DFT results

Crystal; System; Method; Remark; Electronic reaction energy [eV]; Reaction free energy with each gas at 1 bar (200 °C) [eV]; Reaction free energy with each gas at 1 bar (300 °C) [eV]; Reaction free energy with each gas at 1 bar (400 °C) [eV]
reaction Ru(acac)2(CO)2(g) + 25/2 O2(g) → Ru(s) + 12 CO2(g) + 7 H2O(g); acac: acetylacetonate; r2SCAN+rVV10//rev-vdW-DF2; this method missed its lab check, putting depositions too far uphill; -50.41; -53.57; -54.26; -54.95
reaction MoCp(CO)2(NO)(g) + 2 O2(g) → Mo(s) + 7 CO(g) + 5/2 H2(g) + 1/2 N2(g); -; r2SCAN+rVV10//rev-vdW-DF2; this method missed its lab check, putting depositions too far uphill; -0.89; -6.57; -7.58; -8.60